Simulation summary

Formula & System & Functional & Remark & Core-level Hf 4f7/2 binding-energy shift (relative to the substrate's own line) [eV] \\
\hline
a-HfO$_{2}$ (6.7 OH/nm²) & surface Hf atom (bonded to 6 O, and to N of the adsorbate; 1.4 Å below the adsorbate-free surface's top heavy atom) beside intact adsorbed Ta(NMe2)5, 0.84 nm⁻² coverage & HSE06 ΔSCF on r2SCAN+rVV10 geometries & its lab check passed, but had no case like this; one small patch, and a learned potential made the glass; a bond of the surface opens; less sure for a transition metal in a compound & 0.61 \\